the ZrCo2Si2(112) surface (space group #129) (non-spin-polarized) was studied in r2SCAN, where its work function equals 4.54 eV.

the ScW2B4(001) surface (space group #71) was studied in r2SCAN, where its work function equals 2.67 eV.

Within r2SCAN, the (105) surface of Ba2Ru2Cu4As5 (space group I4/mmm) is found to have a work function of 4.09 eV.

the K2Pd6Si(100) surface (space group #225) was studied in r2SCAN, where its work function equals 2.29 eV.

the Ta6NiRh(201) surface (space group #200) (non-spin-polarized) was studied in r2SCAN, where its work function equals 4.16 eV.

Within r2SCAN, the LiPt2Al(110) surface (space group #225) is found to have a work function of 4.48 eV.

Within r2SCAN, the (110) surface of BaRh2P4 (space group I4/mmm) is found to have a work function of 2.78 eV.

the TiTcSi(10-10) surface (space group #189) was studied in LDA, where its work function equals 4.56 eV.

The (10-1) surface of Rh5Bi8 (space group P-1) was studied in r2SCAN+rVV10, where its work function equals 4.29 eV.

Within r2SCAN, the (10-10) surface of YRh3 (space group P63/mmc) is found to have a work function of 3.66 eV.

the MnRhGe(110) surface (space group #46) was studied in r2SCAN, where its work function equals 4.27 eV.

the LiIr3Ge2(001) surface (space group #62) was studied in r2SCAN, where its work function equals 4.10 eV.

the Ni11Ge3Se2(001) surface (space group #139) was studied in r2SCAN+rVV10, where its work function equals 4.77 eV.

Within r2SCAN+rVV10, the (20-23) surface of K2Hg (space group P63/mmc) is found to have a work function of 2.22 eV.

the KSc5Ir4Au2(001) surface (space group #123) was studied in r2SCAN, where its work function equals 2.36 eV.

Within r2SCAN, the Zr4NbGe3(111) surface (space group #140) is found to have a work function of 3.93 eV.